adsorbed Al(C2H5)3 on the aluminum-terminated (110) surface of Al3Ta already bearing 5.0 C2H5 per square nanometer (surface cell area 1.4 nm²) was studied in rev-vdW-DF2 (remark: this method missed its lab check on clean surfaces; it may split as it lands), where its chemisorption or physisorption energy (negative if bound) equals -0.57 eV.
RuOF4 on Al-precovered Ru(0001) (13.8 Al/nm²) (surface cell area 1.02 nm²) was studied in optB88-vdW//rev-vdW-DF2 (remark: the same calculation in rev-vdW-DF2 missed its lab check on clean surfaces; an adsorbed state may be short-lived; it may split as it lands), where its chemisorption or physisorption energy (negative if bound) equals -8.08 eV and its adsorption energy difference from the bare surface (positive if weaker) equals -3.40 eV.
CH3OH on CH2CHCH2-precovered Rh(211) (2.8 CH2CHCH2/nm²) (surface cell area 1.07 nm²) was studied in r²SCAN+rVV10//rev-vdW-DF2 (remark: the same calculation in rev-vdW-DF2 missed its lab check on clean surfaces; the slab's lower magnetic state isn't used), where its chemisorption or physisorption energy (negative if bound) equals -0.79 eV and its adsorption energy difference from the bare surface (positive if weaker) equals 0.19 eV.
Within r²SCAN+rVV10//rev-vdW-DF2, MoOBr adsorbed on a silicon-terminated Mo3Si(110) slab precovered with 8.9 oxygen atoms per nm² (surface cell area 1.35 nm²) (remark: the same calculation in rev-vdW-DF2 missed its lab check on clean surfaces; the surface itself rearranges; the layer has a lower arrangement that the search missed) is found to have a chemisorption or physisorption energy (negative if bound) of -4.94 eV.
atomic N adsorbed on Ge(111), with one Cl on each top Ge atom (coverage 0.80 per nm²) was studied in ωB97M-V//r²SCAN+rVV10 (remark: not checked against measurements; a bond of the surface opens), where its E_slab+ads − E_slab − E_ads,free equals -2.56 eV and its adsorption energy relative to ½ N2 equals 2.45 eV.
HCl adsorbed on Si-terminated tetragonal WSi2(112) precovered with 7.2 O per nm² (1.24 nm² cell) was studied in r²SCAN+rVV10//rev-vdW-DF2 (remark: the same calculation in rev-vdW-DF2 missed its lab check on clean surfaces; the surface itself rearranges; the layer rearranges into a lower form than its reference; the layer has a lower arrangement that the search missed; the search may have missed a lower arrangement of the layer; may include a further rebuilding of the surface), where its chemisorption or physisorption energy (negative if bound) equals -0.23 eV and its adsorption energy difference from the bare surface (positive if weaker) equals 0.05 eV.
Within RPBE-D3//r²SCAN+rVV10, SiH3(NMe2) adsorbed on bare tetragonal SrTiO3(001), SrO-ended (intact molecule, surface coverage 0.83 nm^-2) (remark: not checked against measurements; the real surface's reconstruction is left out) is found to have an E_slab+ads − E_slab − E_ads,free of -1.95 eV.
adsorbed atomic Cl on Al/Ni-terminated, (110)-oriented NiAl predosed with H to a coverage of 12.8 × 10¹⁴ atoms/cm² (surface cell area 0.94 nm²) was studied in rev-vdW-DF2 (remark: this method missed its lab check on clean surfaces), where its chemisorption or physisorption energy (negative if bound) equals -3.39 eV and its adsorption energy difference from the bare surface (positive if weaker) equals -0.06 eV.
Within RPBE//rev-vdW-DF2, the CH3/Al3Sc(111) adsorption system (Al/Sc-terminated, 4.3 N(CH3)2/nm² preadsorbed) (surface cell area 1.16 nm²) (remark: the same calculation in rev-vdW-DF2 missed its lab check on clean surfaces) is found to have a chemisorption or physisorption energy (negative if bound) of -1.30 eV and an adsorption energy difference from the bare surface (positive if weaker) of 0.36 eV.
Within RPBE//rev-vdW-DF2, MoO2(acac)2 on Si-precovered Mo(321) (5.4 Si per nm²) (1.67 nm² cell, acac: acetylacetonate) (remark: the same calculation in rev-vdW-DF2 missed its lab check on clean surfaces) is found to have a chemisorption or physisorption energy (negative if bound) of -1.24 eV.
Within rev-vdW-DF2, CH3 adsorbed on Si-terminated CoSi2(111) precovered with 1.3 iPr-amd per nm² (1.49 nm² cell, iPr-amd: N,N'-diisopropylacetamidinate) (remark: this method missed its lab check on clean surfaces) is found to have a chemisorption or physisorption energy (negative if bound) of -2.25 eV.
Within rev-vdW-DF2//r²SCAN+rVV10, WCl5 adsorbed on fluorinated monoclinic ZrO2(-111), with 18.0 F per nm² (coverage 0.75 per nm², intact) (remark: not checked against measurements; the surface is metastable, as it has a lower form; a bond of the surface opens) is found to have an E_slab+ads − E_slab − E_ads,free of -0.71 eV.
RuCp2 adsorbed on 4H-SiC(000-1), with one H on each top C atom (coverage 1.02 per nm², intact) was studied in ωB97M-V//r²SCAN+rVV10 (remark: not checked against measurements), where its E_slab+ads − E_slab − E_ads,free equals -0.59 eV.
IrF3 adsorbed on the Ir(100) surface was studied in r²SCAN+rVV10//rev-vdW-DF2 (remark: the same calculation in rev-vdW-DF2 missed its lab check), where its chemisorption or physisorption energy (negative if bound) equals -4.79 eV and its formation energy, ΔE_form, using solid Ir, HF gas and H2 gas as references equals 0.69 eV.
adsorbed SiH3N(CH3)2 on the silicon-terminated (10-12) surface of TaSi2 already bearing 3.9 N(CH3)2 per square nanometer (surface cell area 1.53 nm²) was studied in rev-vdW-DF2 (remark: this method missed its lab check on clean surfaces; an adsorbed state may be short-lived; it may split as it lands), where its chemisorption or physisorption energy (negative if bound) equals -0.37 eV.
SiH4 on Ni/Si-terminated NiSi(111) with 1.9 Me-amd nm⁻² preadsorbed (1.54 nm² cell, Me-amd: N,N'-dimethylacetamidinate) was studied in optB88-vdW//rev-vdW-DF2 (remark: the same calculation in rev-vdW-DF2 missed its lab check on clean surfaces; an adsorbed state may be short-lived; the search may have missed a lower arrangement of the layer), where its chemisorption or physisorption energy (negative if bound) equals -0.37 eV.
Within r²SCAN+rVV10//rev-vdW-DF2, iodine atom adsorbed on Co/Si-terminated CoSi (100) with Co precoverage of 20.5 per nm² (surface cell area 1.17 nm²) (remark: the same calculation in rev-vdW-DF2 missed its lab check on clean surfaces; the energy of spin polarization is rev-vdW-DF2's; the slab's lower magnetic state isn't used) is found to have a chemisorption or physisorption energy (negative if bound) of -3.59 eV.
Ni(iPr-dad)2 adsorbed on Ni(111) (iPr-dad: 1,4-diisopropyl-1,4-diazabutadiene) was studied in RPBE//rev-vdW-DF2 (remark: the same calculation in rev-vdW-DF2 missed its lab check), where its chemisorption or physisorption energy (negative if bound) equals 1.14 eV.
Within rev-vdW-DF2, atomic Cl adsorbed on Si-terminated C54-TiSi2(111) precovered with 10.3 CH3 per nm² (1.36 nm² cell) (remark: this method missed its lab check on clean surfaces; the surface itself rearranges; the layer rearranges into a higher form than its reference, and a lower one may exist; an adsorbed state may be short-lived; the layer has a lower arrangement that the search missed; may include a further rebuilding of the surface) is found to have a chemisorption or physisorption energy (negative if bound) of -3.01 eV.
Within ωB97M-V//r²SCAN+rVV10, OH adsorbed on β-Si3N4(0001) bearing 6.0 Si–H bonds and 6.0 NH groups per nm² (intact molecule, surface coverage 0.67 nm^-2) (remark: not checked against measurements; at best metastable, as a reacted form is lower in r2SCAN+rVV10; a bond of the surface opens) is found to have an E_slab+ads − E_slab − E_ads,free of -1.03 eV.
Within r²SCAN+rVV10//rev-vdW-DF2, AlH(CH3)2 adsorbed on Al-terminated RuAl(100) precovered with 1.9 dmbd per nm² (1.61 nm² cell, dmbd: 2,3-dimethylbutadiene) (remark: the same calculation in rev-vdW-DF2 missed its lab check on clean surfaces) is found to have a chemisorption or physisorption energy (negative if bound) of -2.02 eV.
HNMe2 adsorbed on chlorinated α-Al2O3(0001), with 5.1 terminal Cl and 5.1 bridging OH per nm² (intact molecule, surface coverage 0.73 nm^-2) was studied in ωB97M-V//r²SCAN+rVV10 (remark: not checked against measurements; distant slab atoms move, so it may depend on the cell's size; at best metastable, as a reacted form is lower in r2SCAN+rVV10), where its E_slab+ads − E_slab − E_ads,free equals -1.12 eV.
Within r²SCAN+rVV10//rev-vdW-DF2, the IrF6/IrAl(110) adsorption system (Al/Ir-terminated, 2.9 CH3CH(CH2)CH3/nm² preadsorbed) (surface cell area 1.02 nm²) (remark: the same calculation in rev-vdW-DF2 missed its lab check on clean surfaces) is found to have a chemisorption or physisorption energy (negative if bound) of -5.79 eV.
C6H6(ads) on Ti5Si3(0001) with Si/Ti termination was studied in rev-vdW-DF2 (remark: this method missed its lab check; the program warned about an electronic state), where its chemisorption or physisorption energy (negative if bound) equals -1.93 eV and its formation energy w.r.t. CH4(g) + H2(g) equals 4.43 eV.
Within vdW-DF2, C2H4 on Ta-ended bare θ-TaN(0001) (intact molecule, surface coverage 1.12 nm^-2) (remark: the same calculation in r2SCAN+rVV10 missed its lab check; the surface is metastable, as it has a lower form) is found to have an E_slab+ads − E_slab − E_ads,free of -1.45 eV.
Within rev-vdW-DF2//r²SCAN+rVV10, GaMe3 adsorbed on fluorinated hexagonal La2O3(0001), with 15.0 F per nm² (coverage 0.83 per nm², intact) (remark: not checked against measurements; one of several forms of this termination; the surface is metastable, as it has a lower form) is found to have an E_slab+ads − E_slab − E_ads,free of -0.75 eV.
Within RPBE-D3//r²SCAN+rVV10, HNMe2 adsorbed on bare zinc-blende ZnS(110) (intact molecule, surface coverage 0.82 nm^-2) (remark: the same calculation in r2SCAN+rVV10 missed its lab check) is found to have an E_slab+ads − E_slab − E_ads,free of -1.32 eV.
GeH4 adsorbed on fluorinated rutile SnO2(110) with 4.7 terminal and 4.7 bridging F per nm² (intact molecule, surface coverage 0.78 nm^-2) was studied in ωB97M-V//r²SCAN+rVV10 (remark: not checked against measurements; depends on the slab's thickness; at best metastable, as a reacted form is lower in r2SCAN+rVV10), where its E_slab+ads − E_slab − E_ads,free equals -0.23 eV.
Within RPBE-D3//r²SCAN+rVV10, MeOH adsorbed on GaN(10-10), with one NH2 on each top Ga and one H on each top N (intact molecule, surface coverage 1.01 nm^-2) (remark: not checked against measurements) is found to have an E_slab+ads − E_slab − E_ads,free of -0.59 eV.
Within r²SCAN+rVV10//rev-vdW-DF2, NiCp(NO) adsorbed on Al-terminated Ni2Al3(10-11) (remark: the same calculation in rev-vdW-DF2 missed its lab check; some starts fell apart, so it may be short-lived) is found to have a chemisorption or physisorption energy (negative if bound) of -3.61 eV and a reaction energy of formation from solid nickel and the gases CH4, NH3, H2O and H2 of 6.78 eV.
Within RPBE-D3//r²SCAN+rVV10, Zr(NMe2)4 adsorbed on a free monolayer of h-BN (intact molecule, surface coverage 0.74 nm^-2) (remark: not checked against measurements) is found to have an E_slab+ads − E_slab − E_ads,free of -0.65 eV.
Within r²SCAN+rVV10, O2 on α-cristobalite SiO2 (101) with 4.9 NH2 per square nanometre (intact molecule, surface coverage 0.61 nm^-2) (remark: not checked against measurements; the surface is metastable, as it has a lower form) is found to have an E_slab+ads − E_slab − E_ads,free of -0.17 eV.